{"compound": "GaSb", "system": "Cuᵢ center, charge state +1", "method": "DFT (PBEsol)", "interatomic separation r(Cu-Ga) for the 3 Ga atoms closest to Cu [angstrom]": 2.58, "interatomic separation r(Cu-Sb) for the 3 Sb atoms closest to Cu [angstrom]": 2.64}